DFT results

[r2SCAN with semicore states] In-Ga-Zn oxide (amorphous, 2:2:1 metal atomic ratio), Ga atom (bonded to 4 O at 1.82 to 1.91 Å) (the higher in coupling of 2 such), defect-free, quenched sample 6 (remark: such values missed their lab check; a learned potential made the glass): quadrupole coupling C_Q of ⁷¹Ga = 27.0 MHz
[PBEsol on HSE06 geometries] β-Si3N4 in P63/m, B on Si's site, charge 0, spin 1/2, about Cs symmetry, nucleus: Si with 4 N at 1.73 to 1.76 Å, 3.25 Å from the atom with the most spin, mean of 2 alike (remark: the isotropic part lacks core polarization): isotropic ²⁹Si hyperfine coupling a = 4.57 MHz, axial ²⁹Si hyperfine coupling b (A∥ = a + 2b) = -0.39 MHz
[B3LYP-D4/C-PCM with no outer waters] aqueous [Ru(HO2)3(H2O)3], octahedral, doublet, ligand bound by 3 O, protonated at O ×3; ligand, in any protonation state: peroxide: highest harmonic wavenumber = 3803 cm-1
[r2SCAN meta-GGA] GaN (wurtzite), Ca content 8.33% and Hf content 8.33% of cation sites, stress-free, one quasi-random Ga40Ca4Hf4N48 cell, single domain (remark: not checked against measurements): elastic constant C11 = 297 GPa, elastic constant C12 = 130 GPa, elastic constant C13 = 106 GPa, elastic constant C33 = 297 GPa, elastic constant C44 = 80 GPa